## amorphous InGaZnO4, Zn atom (bonded to 5 O; 3.98 Å from the defect) at interstitial H (charge -1; as a hydroxyl; nearest metals In at 2.5 Å, Ga at 2.6 Å, Ga at 2.7 Å, In at 2.8 Å and Ga at 2.9 Å)
LAK on r2SCAN geometries results
remark: such values missed their lab check; a learned potential made the glass; metals trap two of the electrons, and in HSE06 such forms are almost never as stable as charge +1; the sign means little, as η is near 1
quadrupole coupling C_Q of ⁶⁷Zn: 40.8 MHz